First-principles data

Calculations on HfNiTi₂Si₄ (Pm, No. 6) with r²SCAN+SOC yield a volume of 15.2 Å³/atom. With r²SCAN+rVV10, we obtain for TiCo₃ (R3̄m, No. 166) (remark: doubtful) a magnetic moment of 0.70 μB/atom. Calculations on ReNi8 (I4/mmm) with DFT-r2SCAN yield a volume of 10.8 Å³/atom. With CHGNet 0.3.0 (machine-learned potential), we obtain for Pt₂Te (P6₃/mmc, No. 194) (+1.5% axial strain in the [11̄00] direction) an energy relative to the unstrained cell of 0.718 meV/atom and a uniaxial stress, positive in tension of 0.767 GPa. With DFT-PBEsol, we obtain for TiCuIn (P6₃/mmc, No. 194) (remark: without LO-TO splitting) a highest zone-center phonon of 247 cm-1. Calculations on Mg2Zn3S2Te3 (R3m) with DFT-PBEsol (remark: without LO-TO splitting) yield a highest zone-center phonon of 354 cm-1. With DFT-r2SCAN, we obtain for Rb₃KI₄ (Cmmm, No. 65) (biaxially strained by -3% in the (001) plane, cell otherwise fixed) a lowest optical phonon at the zone centre (negative if imaginary) of 20.88 cm⁻¹, a mean electronic relative permittivity of 2.753 and a long-wavelength refractive index (mean over directions) of 1.659. With DD-RSH-CAM, we obtain for LiScO₂ (I4̄2d, No. 122) a calculated band gap of 8.18 eV.